Calculated properties

Compound, Space group, System, Functional, Result
monoclinic CdLi4N2, C2/m, -2.4% biaxial strain in the (0001) plane, MACE-MPA-0 (machine-learned potential), E_strained − E_unstrained 6.008 meV per atom; mean in-plane stress σ∥ (positive = tensile) -3.787 GPa
monoclinic AlHg2CuSe4, Cm, -1% uniaxial strain along [001], PBEsol, E_strained − E_unstrained 0.395 meV per atom; uniaxial tensile stress (negative in compression) -0.476 GPa